Simulation summary

the gas-phase dissociative electron attachment e⁻ + BCl(NH2)2 → BCl(NH2) + NH2⁻ by ωB97M-V//ωB97X-D3(BJ) (remark: not checked against measurements) -> 0 K thermochemical limit for the reaction 4.92 eV
gas-phase ion-pair formation e⁻ + tBuCHO → tBu⁺ + HCO⁻ + e⁻, parent molecule: 2,2-dimethylpropanal by r2SCAN-D4//ωB97X-D3(BJ) (remark: not checked against measurements) -> 0 K thermochemical limit for the reaction 9.63 eV
gas-phase ion-pair formation e⁻ + SiCl2(NEt2) → SiCl2⁻ + NEt2⁺ (rearranged) + e⁻ by r2SCAN-D4//ωB97X-D3(BJ) (remark: not checked against measurements) -> 0 K thermochemical limit for the reaction 6.22 eV
electron-impact fragmentation of SbCl3(PH3) gas into the cation SbCl2(PH3)⁺ and the atomic anion Cl⁻ by r2SCAN-D4//ωB97X-D3(BJ) (remark: not checked against measurements) -> 0 K thermochemical limit for the reaction 6.61 eV
the gas-phase dissociative electron attachment e⁻ + SiCl2Br → SiClBr⁻ + Cl by CCSD(T)//ωB97X-D3(BJ) (remark: not checked against measurements) -> 0 K thermochemical limit for the reaction 1.48 eV
gas-phase dissociative ionization e⁻ + Mo(O)MeCl → MoOCl⁺ + CH3 + 2 e⁻ by B2GP-PLYP-D3(BJ)//ωB97X-D3(BJ) (remark: not checked against measurements) -> 0 K thermochemical limit for the reaction 11.01 eV
gas-phase dissociative electron attachment e⁻ + GaMe2(NHMe) → GaMe2 + NHMe⁻ by r2SCAN-D4//ωB97X-D3(BJ) (remark: not checked against measurements) -> 0 K thermochemical limit for the reaction 3.19 eV
electron-impact fragmentation of WO2Cl gas into the cation WOCl⁺ and the atomic anion O⁻ by r2SCAN-D4//ωB97X-D3(BJ) (remark: not checked against measurements) -> 0 K thermochemical limit for the reaction 14.31 eV
dissociative (e,2e) reaction of gas-phase WCl2Br2 leading to neutral WClBr2 and the Cl⁺ ion by ωB97M-V//ωB97X-D3(BJ) (remark: not checked against measurements) -> 0 K thermochemical limit for the reaction 16.82 eV
gas-phase ion-pair formation e⁻ + AlMe(OMe) → Al(OMe)⁺ + CH3⁻ + e⁻ by PBE0-D3(BJ)//ωB97X-D3(BJ) (remark: not checked against measurements) -> 0 K thermochemical limit for the reaction 10.22 eV
electron-impact fragmentation of AlH(OH2) gas into the cation Al(OH2)⁺ and the atomic anion H⁻ by r2SCAN-D4//ωB97X-D3(BJ) (remark: not checked against measurements; a structure keeps a stray imaginary mode) -> 0 K thermochemical limit for the reaction 7.55 eV
electron-impact fragmentation of SiH2I2 gas into the cation SiH2I⁺ and the atomic anion I⁻ by PBE0-D3(BJ)//ωB97X-D3(BJ) (remark: not checked against measurements) -> 0 K thermochemical limit for the reaction 7.81 eV